First-principles data

HSE gives Al incorporated on the Pt sublattice in Pt3In8Ga [#221] (substitution level 1/6) a density of states N(E) averaged over approximately E_F ± 0.4 eV of 0.283 states/eV per atom.
GGA-PBEsol gives Cr3CN [#63] a density of states N(E) averaged over approximately E_F ± 0.4 eV of 0.856 states/eV per atom.
HSE12s gives Au incorporated on the Ag sublattice in Ru6CoAg [#123] (substitution level 1/4) a density of states N(E) averaged over approximately E_F ± 0.4 eV of 0.827 states/eV per atom.
GGA-PBEsol predicts that SrAu2Ga2 [P4/nmm] has a density of states N(E) averaged over approximately E_F ± 0.4 eV of 0.440 states/eV per atom.
DFT-LDA predicts that PdCu19 [#123] has a density of states N(E) averaged over approximately E_F ± 0.4 eV of 0.304 states/eV per atom.
optB86b-vdW predicts that Hf3Ge2 [#127] has a density of states N(E) averaged over approximately E_F ± 0.4 eV of 0.670 states/eV per atom.
vdW-DF2 predicts that Zr incorporated on the Y sublattice in YCu3Al2 [#63] (substitution level 1/4) has a density of states N(E) averaged over approximately E_F ± 0.4 eV of 0.462 states/eV per atom.
HSE gives BaLa5S8 [#82] a density of states N(E) averaged over approximately E_F ± 0.4 eV of 0.497 states/eV per atom.
GGA-PBEsol predicts that Zn incorporated on the In sublattice in Ba9In4N [#2] (substitution level 1/8) has a density of states N(E) averaged over approximately E_F ± 0.4 eV of 0.979 states/eV per atom.
GGA-PBEsol predicts that Mg2Au2Ag [#127] has a density of states N(E) averaged over approximately E_F ± 0.4 eV of 0.304 states/eV per atom.
HSE gives neutral antisite C on the N sublattice in TiNb3C2N2 [#139] (32 atoms per supercell) a density of states N(E) averaged over approximately E_F ± 0.4 eV of 0.320 states/eV per atom.
HSE gives a neutral Ge vacancy (site 3 of 5) in Zr4AlGe7 [C2] (48-atom cell) a density of states N(E) averaged over approximately E_F ± 0.4 eV of 0.227 states/eV per atom.
r²SCAN gives a neutral Fe vacancy defect in K2TiFeO6 [#99] (40 atoms per supercell) (remark: doubtful) a density of states N(E) averaged over approximately E_F ± 0.4 eV of 0.141 states/eV per atom, a degree of spin polarisation around E_F of 63.95 % and a total spin magnetic moment of the cell of 4 μB.
rMS-RPBEl gives Cd incorporated on the Nb sublattice (5-fold site) in γ-Nb4N3 [#139] (substitution level 1/20) a density of states N(E) averaged over approximately E_F ± 0.4 eV of 0.394 states/eV per atom.
GGA-PBEsol gives Ru incorporated on the Rh sublattice in Sr2Rh2Ga3 [#12] (substitution level 1/8) (remark: doubtful: the cells may differ in a second way, such as a distortion that only some of them made, so their differences needn't come from the stated change) a density of states N(E) averaged over approximately E_F ± 0.4 eV of 0.453 states/eV per atom.
MS-B86bl predicts that neutral antisite La on the Al sublattice (site 1 of 3) in La2Ag3CuAl4 [#115] (40 atoms per supercell) has a density of states N(E) averaged over approximately E_F ± 0.4 eV of 0.601 states/eV per atom.
HSE predicts that Pb incorporated on the Mo sublattice in TiWMo2Co12 [#187] (substitution level 1/6) has a density of states N(E) averaged over approximately E_F ± 0.4 eV of 0.401 states/eV per atom.
r²SCAN predicts that a neutral Ti vacancy defect in Zr4TiNbN6 [#156] (48 atoms per supercell) has a density of states N(E) averaged over approximately E_F ± 0.4 eV of 0.322 states/eV per atom.
GGA-PBEsol gives a neutral N vacancy defect (site 1 of 2) in Zr4AlN3 [#194] (48 atoms per supercell) a density of states N(E) averaged over approximately E_F ± 0.4 eV of 0.302 states/eV per atom.
r²SCAN predicts that Zr incorporated on the Hf sublattice in Hf6NO [#163] (x_Zr = 2.78%) has a density of states N(E) averaged over approximately E_F ± 0.4 eV of 0.485 states/eV per atom.
r²SCAN gives Cu3BiS4 [#121] a density of states N(E) averaged over approximately E_F ± 0.4 eV of 0.586 states/eV per atom.
MS-B86bl gives W substituting for Mo in Zr2MoCu [Fm-3m] (1 in 8) a density of states N(E) averaged over approximately E_F ± 0.4 eV of 0.711 states/eV per atom.
vdW-DF3-opt2 gives Hf6RuAl2 [#189] a density of states N(E) averaged over approximately E_F ± 0.4 eV of 0.960 states/eV per atom.
optPBE-vdW predicts that Ca2Ni4ZnP3 [#21] has a density of states N(E) averaged over approximately E_F ± 0.4 eV of 0.539 states/eV per atom.